Within PBEsol ΔSCF on r2SCAN+rVV10 geometries, a C atom (bonded to 3 H and Si; C-Si 1.86 Å; one of 2 alike) of intact adsorbed SiMe3(OEt) on dehydrated a-SiO2 (strained, exposed Si sites, 1.4 free OH nm⁻²) (at a coverage of 0.69/nm²) (remark: not checked against measurements; one small patch, and a learned potential made the glass; the surface is metastable, as it has a lower form) is found to have a core-level C 1s binding-energy shift (relative to C bonded to 3 H and Si in gaseous SiMe3(OEt)) of 0.74 eV.